HSE12s run on Ti2ZnZr3, (110) slab, about 9 Å thick finished: calculated energy band gap = 0.00 eV
TM run on Ir2K3O6 (space group R-3), v_Ir^{0} (site 1 of 3), 44-atom cell finished: net magnetic moment of the simulation cell (spin only) = 3 μB
r²SCAN run on AsInS3, As_S^{0} (next to 2 As and 1 In) in a sheet, 20-atom cell finished: calculated widest band gap in the vicinity of the Fermi level = 1.252 eV, calculated gap between the highest occupied and lowest unoccupied levels = 0.000 eV
r2SCAN+D3(BJ) run on In6S2Se3Te (space group Cm), isolated sheet, 1 layer (remark: doubtful) finished: VBM depth below vacuum = 6.01 eV
r²SCAN run on GaSc3Zn2(11-20) surface (space group P-3m1), 4.7 Å film finished: workfunction = 3.68 eV
HSE run on CuGa4Ni2Y(11-20) surface (space group R-3m), 4.1 Å film (remark: doubtful: it includes the strain energy of another functional's geometry) finished: γ_surf = 1.27 J m-2
GGA-PBEsol run on AlBHgO6Sn (space group R3) finished: electron band mass = 0.30 m_e
LDA run on C2In2TiV3 (space group P3m1) finished: near-Fermi-level density of states (DOS, window half-width ≈ 0.4 eV) = 0.627 states/eV per atom
OFR2 run on HgIr3La2 (space group R-3m) (remark: doubtful: it includes the strain energy of another functional's geometry) finished: formation energy per atom = -0.53 eV per atom
HSE run on TaTi3W4(100) surface (space group Cmm2), 4.7 Å film finished: calculated energy band gap = 0.00 eV
GGA-PBEsol run on Hf3TiS4Se4, P substituting for S (site 4 of 4) in a sheet, 1 in 12 (remark: doubtful) finished: workfunction = 5.86 eV
BEEF-vdW run on FeMn7 (space group Fm-3m), v_Mn^{0} (next to 2 Fe and 10 Mn), 32-atom cell, Fe-rich (remark: doubtful: it includes the strain energy of another functional's geometry) finished: defect formation energy = 2.25 eV